DFT results

amorphous indium-gallium oxide (3:1 In:Ga), O atom (bonded to 2 In and 2 Ga; 3.35 Å from the defect) at an O vacancy (charge 0; the missing O was bonded to 3 In; nearest metals In at 1.6 Å, In at 1.8 Å, In at 2.3 Å, Ga at 3.6 Å and In at 3.8 Å) | LAK on r2SCAN geometries (remark: such values missed their lab check; a learned potential made the glass) | ¹⁷O NMR quadrupolar coupling parameter C_Q: 1.69 MHz
a-In–Ga–Zn–O with cation ratio In:Ga:Zn = 1:3:6, O atom (bonded to 2 Ga and 1 Zn; 3.46 Å from the defect) at an O vacancy holding one H (charge -1; as H on metal; the missing O was bonded to 1 Ga and 3 Zn; nearest metals Zn at 1.9 Å, Zn at 2.0 Å, Ga at 2.1 Å, Zn at 2.7 Å and Ga at 2.8 Å) | HSE06 on r2SCAN geometries (remark: such values missed their lab check; a learned potential made the glass; metals trap two of the electrons, and in HSE06 such forms are almost never as stable as charge +1) | ¹⁷O NMR quadrupolar coupling parameter C_Q: 3.90 MHz
amorphous In-Ga-Zn oxide (In:Ga:Zn = 3:1:1), O atom (bonded to 3 In and 1 Ga at 1.91 to 2.46 Å), defect-free, quenched sample 5 | r2SCAN with semicore states (remark: such values missed their lab check; a learned potential made the glass) | ¹⁷O NMR quadrupolar coupling parameter C_Q: 3.65 MHz
amorphous indium-gallium oxide (2:1 In:Ga), O atom (bonded to 3 In and 1 Ga at 1.97 to 2.32 Å), quenched structure 5, no defects | LAK on r2SCAN geometries (remark: such values missed their lab check; a learned potential made the glass) | ¹⁷O NMR quadrupolar coupling parameter C_Q: 1.49 MHz
a-In–Ga–Zn–O with cation ratio In:Ga:Zn = 2:3:1, O atom (bonded to 3 In; 3.19 Å from the defect) at an O vacancy holding one H (charge +1; as H on metal; the missing O was bonded to 2 In and 2 Ga; nearest metals Ga at 1.9 Å, Ga at 2.4 Å, In at 2.4 Å, In at 2.8 Å and In at 3.4 Å) | HSE06 on r2SCAN geometries (remark: such values missed their lab check; a learned potential made the glass) | ¹⁷O NMR quadrupolar coupling parameter C_Q: 6.60 MHz
a-In–Ga–Zn–O with cation ratio In:Ga:Zn = 1:2:1, O atom (bonded to 1 In, 1 Ga and 2 Zn; 3.52 Å from the defect) at an O vacancy (charge 0; the missing O was bonded to 2 Ga and 2 Zn; nearest metals Ga at 1.3 Å, Zn at 1.8 Å, Zn at 2.0 Å, Ga at 2.4 Å and Ga at 3.2 Å) | HSE06 on r2SCAN geometries (remark: such values missed their lab check; a learned potential made the glass; includes a lasting rearrangement of the glass) | ¹⁷O NMR quadrupolar coupling parameter C_Q: 2.27 MHz
amorphous indium-zinc oxide (2:1 In:Zn), O atom (bonded to 3 In at 2.03 to 2.18 Å), quenched structure 5, no defects | LAK on r2SCAN geometries (remark: such values missed their lab check; a learned potential made the glass) | ¹⁷O NMR quadrupolar coupling parameter C_Q: 2.35 MHz
amorphous indium-gallium oxide (1:1 In:Ga), O atom (bonded to 2 In and 1 Ga; 2.41 Å from the defect) at interstitial H (charge -1; as H on metal; nearest metals Ga at 1.6 Å, In at 2.0 Å, Ga at 2.7 Å, In at 2.7 Å and Ga at 3.3 Å) | r²SCAN (remark: such values missed their lab check; a learned potential made the glass; usually not the lowest form at this charge) | ¹⁷O NMR quadrupolar coupling parameter C_Q: 3.71 MHz | asymmetry parameter η of the electric field gradient tensor: 0.85
amorphous In-Ga-Zn oxide (In:Ga:Zn = 1:4:1), O atom (bonded to 1 In and 2 Ga; 2.90 Å from the defect) at an O vacancy (charge +2; the missing O was bonded to 3 Ga; nearest metals Ga at 1.6 Å, Ga at 2.3 Å, Ga at 3.0 Å, Ga at 3.2 Å and Ga at 3.3 Å) | r²SCAN (remark: such values missed their lab check; a learned potential made the glass; includes a lasting rearrangement of the glass) | ¹⁷O NMR quadrupolar coupling parameter C_Q: 4.70 MHz | asymmetry parameter η of the electric field gradient tensor: 0.34
amorphous gallium-zinc oxide (1:1 Ga:Zn), O atom (bonded to 2 Ga and 1 Zn at 1.82 to 1.91 Å), quenched structure 5, no defects | LAK on r2SCAN geometries (remark: such values missed their lab check; a learned potential made the glass) | ¹⁷O NMR quadrupolar coupling parameter C_Q: 4.70 MHz
a-In–Ga–Zn–O with cation ratio In:Ga:Zn = 3:2:1, O atom (bonded to 4 In at 2.14 to 2.18 Å), quenched structure 3, no defects | LAK on r2SCAN geometries (remark: such values missed their lab check; a learned potential made the glass) | ¹⁷O NMR quadrupolar coupling parameter C_Q: -2.51 MHz
non-crystalline In2O3, O atom (bonded to 3 In; 2.82 Å from the defect) at an O vacancy (charge +2; the missing O was bonded to 4 In; nearest metals In at 2.2 Å, In at 2.6 Å, In at 2.7 Å, In at 2.8 Å and In at 3.6 Å) | LAK on r2SCAN geometries (remark: such values missed their lab check; a learned potential made the glass; includes a lasting rearrangement of the glass) | ¹⁷O NMR quadrupolar coupling parameter C_Q: 6.11 MHz
low-density a-InGaZnO4 model with ρ = 5.24 g·cm⁻³, O atom (neighbours Ga at 1.84 Å (which has 4 O), Ga at 1.97 Å (5 O), Zn at 2.03 Å (5 O), In at 2.64 Å (5 O); 2.25 Å from the defect) at an O vacancy (charge +2; the missing O was bonded to 1 In and 2 Ga; nearest metals Ga at 2.0 Å, In at 2.6 Å, Zn at 2.8 Å, Ga at 2.8 Å and Ga at 3.2 Å) | LAK on r2SCAN geometries (remark: such values missed their lab check; a learned potential made the glass; includes a lasting rearrangement of the glass) | ¹⁷O NMR quadrupolar coupling parameter C_Q: -3.11 MHz | asymmetry parameter η of the electric field gradient tensor: 0.63
amorphous In-Ga-Zn oxide (In:Ga:Zn = 3:1:2), O atom (bonded to 3 In and 1 Ga; 3.61 Å from the defect) at interstitial H (charge -1; as a hydroxyl; nearest metals In at 2.5 Å, In at 2.6 Å, Zn at 2.6 Å, Zn at 2.7 Å and Zn at 2.7 Å) | LAK on r2SCAN geometries (remark: such values missed their lab check; a learned potential made the glass; metals trap two of the electrons, and in HSE06 such forms are almost never as stable as charge +1; includes a lasting rearrangement of the glass) | ¹⁷O NMR quadrupolar coupling parameter C_Q: -2.05 MHz
amorphous gallium-zinc oxide (5:1 Ga:Zn), O atom (bonded to 2 Ga and 2 Zn; 2.92 Å from the defect) at interstitial H (charge +1; as a hydroxyl; nearest metals Ga at 2.4 Å, Zn at 2.6 Å, Ga at 2.6 Å, Zn at 3.1 Å and Ga at 3.1 Å) | LAK on r2SCAN geometries (remark: such values missed their lab check; a learned potential made the glass; includes a lasting rearrangement of the glass) | ¹⁷O NMR quadrupolar coupling parameter C_Q: 3.12 MHz
amorphous In-Zn oxide (In:Zn = 1:3), O atom (bonded to 3 In; 3.41 Å from the defect) at an O vacancy holding one H (charge -1; as H on metal; the missing O was bonded to 3 In and 1 Zn; nearest metals In at 1.6 Å, In at 2.0 Å, Zn at 2.3 Å, In at 2.7 Å and In at 3.6 Å) | LAK on r2SCAN geometries (remark: such values missed their lab check; a learned potential made the glass; it may ionize in a larger cell; metals trap two of the electrons, and in HSE06 such forms are almost never as stable as charge +1) | ¹⁷O NMR quadrupolar coupling parameter C_Q: 4.20 MHz